1. K2AuGaI6 [P4/mmm]: SevenNet-0 (machine-learned potential) heat of formation -0.8 eV per atom
2. Na2CdPb [F-43m, cubic]: r²SCAN heat of formation -0.2 eV per atom
3. rutile VO2 [P42/mnm, tetragonal]: TPSS heat of formation -2.3 eV per atom; vs experimental value: formation enthalpy = -713 kJ/mol, or -2.46 eV/atom (tetragonal)
4. CsBaClI2 [Pmmm]: PET-OMAD-S (machine-learned potential) heat of formation -1.9 eV per atom